Computed values

Compound & Symmetry & Case & Functional & Remark & Activation energy of Na's diffusion with 2% of its sites empty, in dynamics under a potential corrected by DFT [eV] \\
\hline
Na3DyCl6 & P-31c, No. 163 & element: Na, temperature: 600, vacancies: 2 & PET-OMat corrected by r2SCAN+rVV10, by classical dynamics & - & 0.46 \\
Na3YBr6 & P21/c, No. 14 & - & PET-MAD corrected by r2SCAN+rVV10, by classical dynamics & the mean slope of a curved Arrhenius plot & 0.76 \\